formula	system	method	remark	net Rh growth per cycle (100 °C) [atoms/nm²]	net Rh growth per cycle (200 °C) [atoms/nm²]	net Rh growth per cycle (300 °C) [atoms/nm²]	net Rh growth per cycle (400 °C) [atoms/nm²]
thermal ALD of Rh on Rh(100) from Rh(C2H4)2(acac), then CH3OH	doses: 10 Pa for 2 s then 100 Pa for 10 s, with 5 s purges, acac: acetylacetonate	a mean-field microkinetic model on rev-vdW-DF2 (worse than guessing on published processes)	this model missed its lab check; the model has no sink for the precursor's carbon, so any that stays limits growth; no growth of Rh, with solid C favoured; that may be false, as this functional puts deposition too far uphill	0.00	0.00	0.00	0.00